{"compound": "enargite-type copper selenophosphate", "system": "Co at the Cu position (Co_Cu) (site 2 of 2), 1 in every 12 substituted", "method": "DFT-r2SCAN", "length of lattice vector a [Å]": 7.663, "b lattice parameter [Å]": 6.654, "cell length c [Å]": 6.399, "average of the 4 shortest interatomic distances from the doping site [Å]": 2.375, "change in cell volume per atom [%]": -0.035}
{"compound": "monoclinic PdGeBi", "space_group": "C2/m, monoclinic", "method": "DFT-PBEsol", "electronic density of states near the Fermi level (within about 0.2 eV) [states/eV per atom]": 0.347}
{"compound": "tetragonal AuGa5Te8", "space_group": "P-42m, tetragonal", "method": "PBEsol+D3(BJ)", "remark": "doubtful: it includes the strain energy of another functional's geometry", "heat of formation [eV/atom]": -0.18}
{"compound": "CaCo3B2", "space_group": "P6/mmm", "system": "La substituting for Ca, 1 in 6", "method": "r²SCAN+SOC", "electronic density of states near the Fermi level (within about 0.4 eV) [states/eV per atom]": 0.400}
{"compound": "Nb2MnSi2", "space_group": "P4/mbm", "method": "DFT-HSE06", "remark": "not the ground state", "theoretical energy gap [eV]": 0.00}
{"compound": "hexagonal YNi6Ge6(10-11) surface", "space_group": "P6/mmm, hexagonal", "system": "7.7-Å-thick slab", "method": "DFT-HSE06", "theoretical energy gap [eV]": 0.00}
{"compound": "rhombohedral Ga4Al2PAs5", "space_group": "R3, rhombohedral", "system": "N at the P position (N_P), 1 in every 4 substituted", "method": "DFT-HSE06", "theoretical widest gap in the density of states around E_F [eV]": 1.226, "theoretical E_LUMO − E_HOMO [eV]": 1.226}
{"compound": "hexagonal Pd6Sb2P(10-10) surface", "space_group": "P-62m, hexagonal", "system": "6.0-Å-thick slab", "method": "DFT-PBEsol", "electronic density of states near the Fermi level (within about 0.2 eV) [states/eV per atom]": 0.383}